Calculated properties

r2SCAN meta-GGA run on Mg5Y3 intermetallic [Cmmm, No. 65], neutral Mg-site vacancy (V_Mg) (site 2 of 3), 32-atom cell finished: near-Fermi-level density of states (DOS, window half-width ≈ 0.4 eV) = 0.823 states/eV per atom
r2SCAN meta-GGA run on V6MnCo intermetallic [P4/mmm, No. 123], neutral Co-site vacancy (v_Co), 32-atom cell finished: near-Fermi-level density of states (DOS, window half-width ≈ 0.4 eV) = 1.023 states/eV per atom
r²SCAN+rVV10+SOC run on Ti2W intermetallic [I4/mmm, No. 139] finished: near-Fermi-level density of states (DOS, window half-width ≈ 0.4 eV) = 1.454 states/eV per atom
r2SCAN meta-GGA run on A15 V3Pt [Pm-3n, No. 223], Zr-on-vanadium substitution (Zr_V), 1 in 24 finished: near-Fermi-level density of states (DOS, window half-width ≈ 0.4 eV) = 1.128 states/eV per atom